Simulation summary

formula; space group; case; method; remark; result
Ruddlesden–Popper Nb2SrLi2O7; #139; +0.5% uniaxial strain parallel to [001]; DFT-PBE; -; "hole effective mass (harmonic mean over directions) 1.753 mₑ; energy relative to the unstrained structure 0.008 meV/atom; uniaxial stress (tension positive) 0.379 GPa"
ZnSnO2; #99; -; revPBE+D3(BJ); doubtful; hole effective mass (harmonic mean over directions) 1.140 mₑ
ordered Li3OCl0.5Br0.5; #123; -; DFT-PBEsol; doubtful; hole effective mass (harmonic mean over directions) 1.103 mₑ
ordered Sc0.4Al0.2Ga0.4N; #160; -; DFT-PBEsol; -; hole effective mass (harmonic mean over directions) 0.659 mₑ